polar orthorhombic (Pca21) Hf0.5Zr0.5O2 with Ga on 6.25% of the cation sites and compensating vacancies on 1.56% of the O sites, (001) film at -3% biaxial strain, one quasi-random Hf15Zr15Ga2O63 cell by r²SCAN+rVV10 => crystal density 8.423 g/cc, effective polar-mode frequency 314 cm^-1
baddeleyite-type (P21/c) ZrO2 with 1.56% of O sites left empty and no charge compensation of the vacancies, clamped to the polar phase's (111) plane at +2% biaxial strain, in its own lowest orientation, Zr32O63 cell by r²SCAN+rVV10 => crystal density 6.019 g/cc, effective polar-mode frequency 342 cm^-1
monoclinic Hf0.5Zr0.5O2 of space group P21/c doped with La (6.25% of cation sites) and Al (6.25% of cation sites), compensated by vacancies on 3.12% of O sites, stress-free, one quasi-random Hf14Zr14La2Al2O62 cell by r²SCAN+rVV10 => crystal density 7.603 g/cc, effective polar-mode frequency 318 cm^-1
monoclinic (P21/c) HfO2 where Gd occupies 6.25% of the cation sites and F occupies 3.12% of the anion sites, stress-free, one quasi-random Hf30Gd2O62F2 cell by r²SCAN+rVV10 => crystal density 9.990 g/cc, effective polar-mode frequency 339 cm^-1
Mo5Si3 (pentamolybdenum trisilicide) [#140], Si lattice sites left vacant at random, 6.2 per 100 lattice sites, or 17% of the Si sites by DFT-PBEsol => crystal density 8.38 g/cc, volumetric strain with respect to the ideal crystal with an equal number of sites (error bar of at least 0.5 percentage points) -2.8 %
wurtzite-type AlN with Sc substituting 41.7% of the cations in c-axis-oriented columns, stress-free, Al28Sc20N48 cell by r²SCAN+rVV10 => crystal density 3.424 g/cc, ω_eff,⊥ of the polar phonons (⊥ c) 602 cm^-1, effective frequency of polar phonons polarised along c 451 cm^-1
monoclinic (P21/c) HfO2 with Si on 6.25% of cation sites, the dopants filling adjacent cation planes in turn, normal to the polar phase's b axis, stress-free, Hf30Si2O64 cell by r²SCAN+rVV10 => crystal density 9.810 g/cc, effective polar-mode frequency 351 cm^-1
monoclinic (P21/c) Hf0.5Zr0.5O2 with Ce on 12.5% of the cation sites, clamped to the polar phase's (001) plane at +2% biaxial strain, in its own lowest orientation, one quasi-random Hf14Zr14Ce4O64 cell by r²SCAN+rVV10 => crystal density 7.752 g/cc, effective polar-mode frequency 327 cm^-1
solid-state Ru(C5H5)(CO)2Cl, molecular crystal, space group P21/c, 4 formula units per primitive cell by rev-vdW-DF2 => calculated density 2.102 g/cc, unique-axis cell parameter 10.431 Å, lowest zone-center optical phonon frequency 22 cm^-1
Y,F-codoped polar orthorhombic ZrO2 (Pca2₁) with Y on 12.5% of cation sites and F on 6.25% of anion sites, stress-free, one quasi-random Zr28Y4O60F4 cell by r²SCAN+rVV10 => crystal density 5.903 g/cc, effective polar-mode frequency 299 cm^-1
monoclinic P21/c Hf0.5Zr0.5O2 with 6.25% cation-site Y doping and 1.56% of O sites vacant for charge compensation, stress-free, one quasi-random Hf15Zr15Y2O63 cell by r²SCAN+rVV10 => crystal density 7.723 g/cc, effective polar-mode frequency 345 cm^-1
Y/W co-substituted Pca2₁ Hf0.5Zr0.5O2 (Y on 12.5% of cation sites, W on 6.25% of cation sites), stress-free, one quasi-random Hf13Zr13Y4W2O64 cell by r²SCAN+rVV10 => crystal density 7.990 g/cc, effective polar-mode frequency 294 cm^-1
wurtzite AlN with Er on 4.17% of the cation sites, stress-free, one quasi-random Al46Er2N48 cell by r²SCAN+rVV10 => crystal density 3.662 g/cc, ω_eff,⊥ of the polar phonons (⊥ c) 661 cm^-1, effective frequency of polar phonons polarised along c 601 cm^-1
monoclinic (P21/c) HfO2, clamped to the polar phase's (001) plane at 0% biaxial strain, in its own lowest orientation by r²SCAN+rVV10 => crystal density 10.277 g/cc, effective polar-mode frequency 347 cm^-1
t-phase Hf0.5Zr0.5O2 (P42/nmc) with 12.5% La (cation-site basis) and 3.12% compensating O vacancies (O-site basis), clamped to the polar phase's (001) plane at 0% biaxial strain, in its own lowest orientation, one quasi-random Hf14Zr14La4O62 cell by r²SCAN+rVV10 (remark: the tetragonal cell is distorted, and is tetragonal only on average) => crystal density 7.936 g/cc, effective polar-mode frequency 255 cm^-1
P42/nmc tetragonal ZrO2 containing 6.25% germanium on the metal sites, clamped to the polar phase's (001) plane at -1% biaxial strain, in its own lowest orientation, one quasi-random Zr30Ge2O64 cell by r²SCAN+rVV10 => crystal density 6.084 g/cc, effective polar-mode frequency 237 cm^-1
t-phase ZrO2 (P42/nmc) with 18.8% Nd (cation-site basis) and 4.69% compensating O vacancies (O-site basis), stress-free, one quasi-random Zr26Nd6O61 cell by r²SCAN+rVV10 (remark: the tetragonal cell is distorted, and is tetragonal only on average; nearer to cubic than to tetragonal) => crystal density 6.259 g/cc, effective polar-mode frequency 245 cm^-1
t-phase Hf0.5Zr0.5O2 (P42/nmc) with 6.25% Gd (cation-site basis) and 1.56% compensating O vacancies (O-site basis), clamped to the polar phase's (111) plane at -3% biaxial strain, in its own lowest orientation, one quasi-random Hf15Zr15Gd2O63 cell by r²SCAN+rVV10 (remark: the tetragonal cell is distorted, and is tetragonal only on average) => crystal density 8.224 g/cc, effective polar-mode frequency 273 cm^-1
solid-state In2I6, molecular crystal, space group P21/c, 2 formula units per primitive cell, hypothetical packing copied from the Ga analogue by rev-vdW-DF2 (remark: the real compound may be bridged, and far less volatile) => calculated density 4.798 g/cc, unique-axis cell parameter 6.026 Å, lowest zone-center optical phonon frequency 20 cm^-1
wurtzite AlN co-doped with Li (4.17% of cation sites) and V (4.17% of cation sites), stress-free, one quasi-random Al44Li2V2N48 cell by r²SCAN+rVV10 => crystal density 3.274 g/cc, ω_eff,⊥ of the polar phonons (⊥ c) 647 cm^-1, effective frequency of polar phonons polarised along c 578 cm^-1
polar orthorhombic (Pca21) HfO2 with In on 6.25% of the cation sites and compensating vacancies on 1.56% of the O sites, (111) film at 0% biaxial strain, one quasi-random Hf30In2O63 cell by r²SCAN+rVV10 => crystal density 10.269 g/cc, effective polar-mode frequency 308 cm^-1
solid Mo(C6H9)(C5H5)(CO)2 (C6H9 has SMILES C1=CCCC[CH-]1), molecular crystal, space group P21/c, 4 formula units per primitive cell, hypothetical packing copied from the Cr analogue by rev-vdW-DF2 => calculated density 1.739 g/cc, unique-axis cell parameter 7.508 Å
TiSi2 [Fddd], randomly placed Si vacancies, 2.9 per 100 lattice sites, or 4% of the Si sites by DFT-PBEsol => crystal density 4.09 g/cc, volumetric strain with respect to the ideal crystal with an equal number of sites (error bar of at least 0.5 percentage points) -0.1 %
polar orthorhombic ZrO2 whose cation sites are 12.5% La and 6.25% Ti, with 3.12% of the O sites vacant to compensate, stress-free, one quasi-random Zr26La4Ti2O62 cell by r²SCAN+rVV10 (remark: the polar phase is strongly distorted) => crystal density 5.969 g/cc, effective polar-mode frequency 233 cm^-1
solid Al3(OMe)3Cl6, molecular crystal, space group P21/c, 4 formula units per primitive cell by rev-vdW-DF2 => calculated density 1.716 g/cc, unique-axis cell parameter 13.617 Å, lowest zone-center optical phonon frequency 21 cm^-1
polar orthorhombic (Pca21) ZrO2 with Ca on 3.12% of the cation sites and compensating vacancies on 1.56% of the O sites, (001) film at -1% biaxial strain, one quasi-random Zr31CaO63 cell by r²SCAN+rVV10 => crystal density 5.984 g/cc, effective polar-mode frequency 310 cm^-1
solid Ti(C11H19NSi)Cl2 (C11H19NSi has SMILES CC(C)(C)[N-][Si](C)(C)c1ccc[cH-]1), molecular crystal, space group P-1, 2 formula units per primitive cell, an ordered model of a disordered crystal by rev-vdW-DF2 => calculated density 1.401 g/cc
Al3Nb (niobium trialuminide) [#139], Nb lattice sites left vacant at random, D022 structure, 3.1 per 100 lattice sites, or 12% of the Nb sites by DFT-PBEsol => crystal density 4.31 g/cc, volumetric strain with respect to the ideal crystal with an equal number of sites (error bar of at least 0.5 percentage points) -0.4 %
P42/nmc tetragonal Hf0.5Zr0.5O2 containing 18.8% tin on the metal sites, stress-free, one quasi-random Hf13Zr13Sn6O64 cell by r²SCAN+rVV10 => crystal density 8.039 g/cc, effective polar-mode frequency 169 cm^-1
HfO2:Ce (Pca2₁, Ce on 6.25% of cation sites), (111) film at 0% biaxial strain, one quasi-random Hf30Ce2O64 cell by r²SCAN+rVV10 => crystal density 10.272 g/cc, effective polar-mode frequency 302 cm^-1
Pd2Si (palladium silicide) [#189], Pd lattice sites left vacant at random, 3.2 per 100 lattice sites, or 5% of the Pd sites by DFT-PBEsol => crystal density 9.34 g/cc, volumetric strain with respect to the ideal crystal with an equal number of sites (error bar of at least 0.5 percentage points) -1.4 %
HfAl3 [#139], antisite mixing between the sublattices, D022 structure, long-range order parameter 0.75, where 1 is ordered and 0 random by DFT-PBEsol => crystal density 6.26 g/cc, volumetric strain with respect to the ideal crystal with an equal number of sites (error bar of at least 0.5 percentage points) 1.5 %